First-principles data

[SCAN] HfTa₃Si₄ [No. 25] (remark: doubtful: it includes the strain energy of another functional's geometry): formation energy = -0.26 eV per atom
[RPBE] LaAsO₃ [No. 11] (remark: doubtful: it includes the strain energy of another functional's geometry): formation energy = -2.23 eV per atom
[DFT-LDA] Sb₂S₃ [No. 12]: formation energy = -0.29 eV per atom [experiment: Sb2S3 (orange): formation enthalpy -0.3053 eV/atom]
[DFT (r2SCAN)] Cs₅NaSe₃ [No. 189] (remark: doubtful: it includes the strain energy of another functional's geometry): formation energy = -1.15 eV per atom
[DFT (PBEsol)] SrPd₂PAs [No. 99]: formation energy = -0.81 eV per atom
[PET-MAD-S 1.6 (machine-learned potential)] PbCd2Se3 [P-3m1]: formation energy = -0.66 eV per atom
[PET-OMat-S (machine-learned potential)] W₄Cu₃ [No. 42]: formation energy = 0.26 eV per atom
[DFT (r2SCAN)] RbOs₂O₆ [No. 227] (remark: doubtful: it includes the strain energy of another functional's geometry): formation energy = -1.28 eV per atom
[PET-OMat-S (machine-learned potential)] ordered SnSe₀.₂Te₀.₈ [No. 12]: formation energy = -0.32 eV per atom
[DFT (r2SCAN)] YTaB₄ [No. 47] (remark: doubtful: it includes the strain energy of another functional's geometry): formation energy = -0.72 eV per atom
[PET-OMAD-S (machine-learned potential)] ordered In₀.₆₂₅Ga₀.₃₇₅Te [No. 5]: formation energy = -0.25 eV per atom
[DFT-LDA] SnO₂ [No. 154]: formation energy = -1.47 eV per atom [experiment: SnO2 (rutile, P42/mnm): formation enthalpy -138.8 kcal/mol, or -2.006 eV/atom]
[DFT (PBE)] CdBr₂, sheet: formation energy = -0.97 eV per atom
[PET-MAD-S 1.6 (machine-learned potential)] InGa₂P₂As [No. 44]: formation energy = -0.43 eV per atom
[DFT (PBEsol)] NbMoRh₆ [No. 187]: formation energy = -0.42 eV per atom
[DFT-LDA] SnSi2 [I-4m2] (remark: doubtful: it includes the strain energy of another functional's geometry): formation energy = 0.16 eV per atom